Relaxed structures from a DFT study of these cases:
- the Mg-O pair (Mg on Mo's site and interstitial O) in Mo (Im-3m); 108-site supercell
- Mg on Mo's site in Mo (Im-3m); 108-site supercell
- interstitial O in Mo (Im-3m); 108-site supercell

They can include metastable forms, forms that only their symmetry keeps from distorting, and reference structures, such as a clean host or a free molecule. Many lattices were held, and may come from another functional. Learned potentials proposed many of the starting structures, and made any amorphous part.

A supercell with Mg in place of Mo and interstitial O (1 Mg, 107 Mo and 1 O atoms), relaxed in r2SCAN:
109
Lattice="0 -9.4647 -9.4647 9.4647 -9.4647 0 -9.4647 -9.4647 0" pbc="T T T"
Mo -6.31 -18.926 -9.463
Mo 3.155 -18.926 -9.463
O -1.577 -25.148 -7.887
Mo 1.578 -23.63 -7.887
Mg -1.577 -23.306 -7.887
Mo -4.744 -20.487 -7.887
Mo -1.577 -20.474 -7.887
Mo 1.589 -20.487 -7.887
Mo 4.73 -20.525 -7.887
Mo 7.887 -17.635 -7.887
Mo -7.884 -17.367 -7.887
Mo -1.577 -17.35 -7.887
Mo 4.729 -17.367 -7.887
Mo -4.738 -17.349 -7.887
Mo 1.583 -17.349 -7.887
Mo -4.737 -14.206 -7.887
Mo -1.577 -14.229 -7.887
Mo 1.582 -14.206 -7.887
Mo 4.732 -14.165 -7.887
Mo -1.577 -11.144 -7.887
Mo 1.58 -11.06 -7.887
Mo 0.053 -22.02 -6.257
Mo -6.31 -18.926 -6.311
Mo -3.157 -18.903 -6.307
Mo 0.003 -18.903 -6.307
Mo 3.155 -18.926 -6.311
Mo -9.453 -15.76 -6.299
Mo -6.314 -15.772 -6.311
Mo -3.158 -15.771 -6.307
Mo 0.003 -15.771 -6.307
Mo 3.16 -15.772 -6.311
Mo 6.299 -15.76 -6.299
Mo -6.299 -12.617 -6.308
Mo -3.157 -12.637 -6.308
Mo 0.002 -12.637 -6.308
Mo 3.144 -12.617 -6.308
Mo 6.257 -12.555 -6.257
Mo -3.165 -9.497 -6.3
Mo 0.01 -9.497 -6.3
Mo -1.577 -20.487 -4.721
Mo 1.58 -20.506 -4.73
Mo -4.741 -17.356 -4.723
Mo 1.586 -17.356 -4.723
Mo -1.577 -17.349 -4.727
Mo 4.743 -17.338 -4.743
Mo -7.89 -14.206 -4.735
Mo -4.738 -14.203 -4.726
Mo -1.577 -14.206 -4.727
Mo 1.583 -14.203 -4.726
Mo 4.735 -14.206 -4.735
Mo 7.887 -14.165 -4.732
Mo -1.577 -11.06 -4.73
Mo -4.743 -11.042 -4.722
Mo 1.588 -11.042 -4.722
Mo 4.73 -11.041 -4.73
Mo -1.577 -7.903 -4.729
Mo 1.567 -7.873 -4.743
Mo -3.153 -18.926 -3.155
Mo -0.001 -18.926 -3.155
Mo 3.155 -18.921 -3.155
Mo -6.31 -15.765 -3.155
Mo -3.154 -15.772 -3.15
Mo -0.001 -15.772 -3.15
Mo 3.155 -15.765 -3.155
Mo 6.311 -15.772 -3.16
Mo -6.31 -12.613 -3.155
Mo -3.157 -12.617 -3.166
Mo 0.002 -12.617 -3.166
Mo 3.155 -12.613 -3.155
Mo -3.153 -9.461 -3.155
Mo -0.001 -9.461 -3.155
Mo 3.155 -9.457 -3.155
Mo -0.001 -6.307 -3.16
Mo 6.308 -12.617 -3.144
Mo 0.002 -3.152 -3.144
Mo -1.577 -17.367 -1.581
Mo 1.567 -17.338 -1.567
Mo -4.729 -14.206 -1.574
Mo -1.577 -14.165 -1.578
Mo 1.574 -14.206 -1.574
Mo 4.726 -14.203 -1.583
Mo 7.887 -11.06 -1.58
Mo -7.877 -11.042 -1.588
Mo -4.735 -11.041 -1.58
Mo -1.577 -11.022 -1.589
Mo 1.58 -11.041 -1.58
Mo 4.722 -11.042 -1.588
Mo -4.741 -7.891 -1.586
Mo -1.577 -7.884 -1.583
Mo 1.586 -7.891 -1.586
Mo 4.743 -7.873 -1.567
Mo -1.577 -4.741 -1.582
Mo 1.583 -4.739 -1.583
Mo -3.208 -12.555 -0.053
Mo 0.053 -12.555 -0.053
Mo -3.166 -15.76 -0.011
Mo 0.011 -15.76 -0.011
Mo 3.15 -15.772 0.001
Mo 3.166 -12.617 -0.002
Mo 6.3 -9.497 -0.01
Mo -3.157 -9.439 -0.003
Mo 0.003 -9.439 -0.003
Mo -3.158 -6.307 -0.003
Mo 0.003 -6.307 -0.003
Mo 3.16 -6.307 0.001
Mo -3.157 -3.172 -0.002
Mo 0.002 -3.172 -0.002
Mo 3.144 -3.152 -0.002
Mo 0.01 -0.033 -0.01

A supercell with Mg in place of Mo and interstitial O (1 Mg, 107 Mo and 1 O atoms), relaxed in r2SCAN:
109
Lattice="0 -9.4647 -9.4647 9.4647 -9.4647 0 -9.4647 -9.4647 0" pbc="T T T"
Mo 3.155 -22.079 -9.459
Mo -6.316 -18.936 -9.457
Mo -3.155 -18.93 -9.457
Mo 0.006 -18.929 -9.459
Mo 3.158 -18.926 -9.453
Mo -6.31 -15.775 -9.457
Mo 0.009 -15.774 -9.455
Mo -3.155 -12.611 -9.455
Mo 0.006 -12.614 -9.46
Mo 3.152 -12.624 -9.457
Mo -0.004 -9.468 -9.457
Mo -3.153 -15.772 -9.433
Mg -1.611 -23.695 -7.887
Mo 1.539 -23.664 -7.887
Mo -4.733 -20.508 -7.887
Mo -1.58 -20.545 -7.887
Mo 1.58 -20.504 -7.887
Mo 4.734 -20.494 -7.887
Mo -7.888 -17.352 -7.887
Mo -4.736 -17.355 -7.887
Mo -1.572 -17.363 -7.887
Mo 7.915 -17.356 -7.887
Mo 1.59 -17.35 -7.887
Mo 4.741 -17.344 -7.887
O 6.298 -15.787 -7.887
Mo -4.743 -14.191 -7.887
Mo -1.575 -14.195 -7.887
Mo 1.582 -14.2 -7.887
Mo 4.728 -14.169 -7.887
Mo -1.58 -11.037 -7.887
Mo 1.578 -11.042 -7.887
Mo 0.02 -22.065 -6.282
Mo 3.155 -22.079 -6.315
Mo -3.155 -18.93 -6.318
Mo 0.006 -18.929 -6.315
Mo 3.158 -18.926 -6.322
Mo -6.31 -15.775 -6.318
Mo -3.153 -15.772 -6.342
Mo 0.009 -15.774 -6.319
Mo 3.149 -15.773 -6.288
Mo -3.155 -12.611 -6.319
Mo 0.006 -12.614 -6.314
Mo 3.152 -12.624 -6.317
Mo 6.278 -12.589 -6.263
Mo -3.153 -9.471 -6.288
Mo -0.004 -9.468 -6.317
Mo 3.148 -9.471 -6.318
Mo 0.031 -6.342 -6.263
Mo 6.292 -15.793 -5.946
Mo -4.741 -17.36 -4.755
Mo -1.572 -17.358 -4.757
Mo -4.738 -14.192 -4.757
Mo -1.573 -14.192 -4.758
Mo -1.573 -20.503 -4.729
Mo 1.57 -20.514 -4.74
Mo 1.581 -17.361 -4.73
Mo 4.722 -17.362 -4.685
Mo -7.884 -14.192 -4.729
Mo 1.577 -14.194 -4.734
Mo 4.715 -14.185 -4.681
Mo 7.9 -14.184 -4.698
Mo -4.741 -11.038 -4.73
Mo -1.575 -11.042 -4.734
Mo 1.583 -11.037 -4.723
Mo 4.736 -11.043 -4.737
Mo -1.566 -7.904 -4.681
Mo 1.576 -7.884 -4.737
Mo -3.155 -15.775 -3.278
Mo -3.149 -18.938 -3.178
Mo 0.006 -18.939 -3.162
Mo -6.319 -15.769 -3.178
Mo 0.004 -15.775 -3.183
Mo -6.319 -12.614 -3.162
Mo -3.156 -12.616 -3.183
Mo 0.002 -12.618 -3.166
Mo -6.316 -9.471 -3.151
Mo 3.149 -9.471 -3.159
Mo 3.146 -15.769 -3.132
Mo 3.146 -12.614 -3.148
Mo 6.309 -12.616 -3.127
Mo -3.149 -9.474 -3.132
Mo 0.006 -9.474 -3.148
Mo 0.004 -6.311 -3.127
Mo 0.002 -3.153 -3.143
Mo -3.155 -6.31 -3.032
Mo -1.566 -17.369 -1.629
Mo 1.576 -17.349 -1.573
Mo -4.75 -14.185 -1.629
Mo -1.564 -14.184 -1.612
Mo 1.581 -14.192 -1.581
Mo 4.727 -14.192 -1.553
Mo -7.882 -11.037 -1.587
Mo -4.729 -11.043 -1.573
Mo -1.573 -11.038 -1.581
Mo 1.57 -11.05 -1.57
Mo 4.723 -11.038 -1.58
Mo 7.89 -11.042 -1.576
Mo -4.741 -7.895 -1.554
Mo -1.572 -7.893 -1.553
Mo 1.581 -7.896 -1.58
Mo 4.722 -7.898 -1.625
Mo -1.573 -4.728 -1.552
Mo 1.577 -4.73 -1.576
Mo -3.173 -15.793 -0.364
Mo 0.031 -15.806 -0.047
Mo -3.187 -12.589 -0.047
Mo 0.02 -12.6 -0.027
Mo 6.311 -9.471 -0.022
Mo 3.149 -6.308 -0.022
